First-principles data

| formula | space group | system | lab value | method | result |
|---|---|---|---|---|---|
| ordered AlSb<sub>0.8</sub>P<sub>0.2</sub> | P2<sub>1</sub> | - | - | r²SCAN+rVV10 | mass per unit volume 3.99 g/cm3; energy above the lowest-energy combination of other phases 23 meV/atom; cohesive energy (E<sub>coh</sub>) 3.66 eV per atom |
| Sc<sub>6</sub>Ge | C2/m | - | - | r2SCAN meta-GGA | mass per unit volume 3.47 g/cm3; energy above the lowest-energy combination of other phases 74 meV/atom; cohesive energy (E<sub>coh</sub>) 4.28 eV per atom; density of states at the Fermi energy 0.83 per eV per atom |
| Sr<sub>2</sub>Cu<sub>2</sub>IrO<sub>5</sub> | P2/m | - | - | r2SCAN meta-GGA | mass per unit volume 6.40 g/cm3; energy above the lowest-energy combination of other phases 317 meV/atom; cohesive energy (E<sub>coh</sub>) 4.66 eV per atom; density of states at the Fermi energy 0.33 per eV per atom |
| La<sub>2</sub>AlSe<sub>5</sub> | Pm | without spin polarization | - | r²SCAN+rVV10 | mass per unit volume 5.56 g/cm3; cohesive energy (E<sub>coh</sub>) 4.99 eV per atom |
| Mo<sub>3</sub>CrRh<sub>11</sub>Pt | Amm2 | - | - | r2SCAN meta-GGA | mass per unit volume 12.36 g/cm3; energy above the lowest-energy combination of other phases 33 meV/atom |
| FeSc<sub>2</sub>RuTe<sub>6</sub> | Pm | - | - | r²SCAN+rVV10 | mass per unit volume 6.54 g/cm3; energy above the lowest-energy combination of other phases 62 meV/atom; cohesive energy (E<sub>coh</sub>) 4.31 eV per atom; density of states at the Fermi energy 0.10 per eV per atom |
| RuV2O5 | P-1 | - | - | r²SCAN+U | mass per unit volume 5.68 g/cm3; energy above the lowest-energy combination of other phases 69 meV/atom; density of states at the Fermi energy 0.23 per eV per atom |
| Y<sub>2</sub>Mg<sub>2</sub>O<sub>5</sub> | R-3m | - | - | r2SCAN meta-GGA | mass per unit volume 4.44 g/cm3; energy above the lowest-energy combination of other phases 254 meV/atom; cohesive energy (E<sub>coh</sub>) 6.09 eV per atom |
| CoCrZrO<sub>5</sub> | P2<sub>1</sub>/c | - | - | r²SCAN+U | mass per unit volume 5.68 g/cm3; energy above the lowest-energy combination of other phases 122 meV/atom |
| AlSi<sub>6</sub> | Cmmm | - | - | r2SCAN meta-GGA | mass per unit volume 2.36 g/cm3; energy above the lowest-energy combination of other phases 27 meV/atom; cohesive energy (E<sub>coh</sub>) 4.49 eV per atom; density of states at the Fermi energy 0.08 per eV per atom |
| LiHgTl3Sb4 | P-43m | - | - | r²SCAN+rVV10 | mass per unit volume 7.36 g/cm3; energy above the lowest-energy combination of other phases 127 meV/atom; cohesive energy (E<sub>coh</sub>) 2.27 eV per atom; density of states at the Fermi energy 0.08 per eV per atom |
| Sc<sub>2</sub>O<sub>3</sub> | R-3c | without spin polarization | Sc2O3 (Ia-3): density 3.864 g/cm³ (powder, given as specific gravity), cohesive energy 7.07 eV per atom (heats of formation) | r²SCAN+rVV10 | mass per unit volume 3.95 g/cm3; cohesive energy (E<sub>coh</sub>) 7.27 eV per atom |